hydroxylated α-cristobalite SiO<sub>2</sub>(101) (single silanols, 4.9 OH/nm²), Ir atom (in C8H12Ir; bonded to 4 C, and to 2 O of the surface) of the adsorbed product of the step O-H* + Ir(EtCp)(cod) → O-Ir(cod)* + EtCpH (cod = 1,5-cyclooctadiene), coverage 0.61 per nm² | PBEsol ΔSCF on r2SCAN+rVV10 geometries (remark: its lab check passed, but had no case like this; its calibration, in a metal, may not carry over; the product may have lower forms; less sure for a transition metal in a compound) | core-level Ir 4f7/2 binding energy (from the vacuum level of the adsorbate-free surface, calibrated to one measured line) 66.61 eV